Computed values

According to r2SCAN meta-GGA, Ag in Fm-3m (in shear on (001) along [100], other stresses relaxed) has a length of the most stretched Ag–Ag bond at 0% shear strain of 2.903 Å, a length of the most stretched Ag–Ag bond at 1.4% shear strain of 2.924 Å, a length of the most stretched Ag–Ag bond at 3.5% shear strain of 2.964 Å, a length of the most stretched Ag–Ag bond at 7% shear strain of 3.040 Å, a length of the most stretched Ag–Ag bond at 8.8% shear strain of 3.086 Å and a length of the most stretched Ag–Ag bond at 10.5% shear strain of 3.135 Å. According to r2SCAN+rVV10, the reaction AlH3(NMe3) → AlH2(NMe3)* + H* (AlH3(NMe3) = trihydrido(trimethylamine)aluminium) at a full inhibitor layer of aniline (bound by aniline → C6H6N* + ½ H2; 1.9 per nm²) on bare Ru(0001) (1.57 nm² cell) has a net Bader charge of the reacting Ru atom at the TS of -0.45 e, a net Bader charge of the reacting Al atom at the TS of 2.18 e and a net Bader charge of the reacting H atom at the TS of -0.29 e. At the r2SCAN meta-GGA level, Al_i in amorphous Ru50Ta50 (relaxed from the largest voids, mean over sites) (remark: a learned potential made the glass) shows a q_Bader(Al) at the energy minimum of 1.57 e, a QTAIM atomic volume of Al at the equilibrium position of 7.0 Å3, a local magnetic moment of Al in the relaxed position of 0.0 μB and a dNN of Al at its relaxed site of 2.43 Å. At the r2SCAN+rVV10 level, polar orthorhombic (Pca21) HfO2 with Sr on 3.12% of the cation sites and compensating vacancies on 1.56% of the O sites ((111) film at -3% biaxial strain, one quasi-random Hf31SrO63 cell, single domain, axis 1 the long one and 3 along the polarization as counted from fluorite) (remark: not checked against measurements) shows a piezoelectric stress coefficient e33 of -2.26 C/m2, a piezoelectric stress coefficient e31 of -1.17 C/m2, a piezoelectric stress coefficient e32 of -1.90 C/m2, a piezoelectric stress coefficient e15 of -0.12 C/m2 and a piezoelectric stress coefficient e24 of 0.65 C/m2. At the HSE06 hybrid DFT level, Fe at the Zn position in TeZn in F-43m, #216 (remark: this method missed its lab check on levels) shows a PL band width W(300 K) for hole capture by the -1 state of 0.23 eV. At the ωB97M(2)//PBE0-D3(BJ) level, the gas-phase reaction Ti(OEt)4 + H2O → Ti(OH)(OEt)3 + EtOH (remark: not checked against measurements) shows a ΔH_rxn at 298 K of 11.9 kJ mol⁻¹. According to DFT (PBEsol), the band of the Si-Cl stretch of Cl bonded to Si (one mode per cell) at the reacting site before the step SiH2Cl* → SiH* + HCl(g) (at two bonded surface atoms (Si-SiH2Cl and Si-H)) on otherwise hydrogen-covered silicon (110) face (1.3 nm² cell) (remark: not checked against measurements) has a surface-normal component of the infrared intensity per cell of 25 km/mol. According to PBEsol on HSE06 geometries, an O self-interstitial in bixbyite In2O3 in Ia-3, #206 (charge -1, spin 1/2, about C1 symmetry, nucleus: O with 4 In at 2.10 to 2.42 Å and 1 O at 2.23 Å, 2.23 Å from the atom with the most spin) (remark: this charge is never the stable one) has an isotropic ¹⁷O hyperfine constant A_iso of -52.5 MHz, an anisotropic ¹⁷O hyperfine coupling constant b (A∥ = a + 2b) of -44.7 MHz, a ¹⁷O quadrupolar coupling constant CQ of -3.93 MHz and a N↑ − N↓ in the atom's Voronoi cell of 0.283 electrons.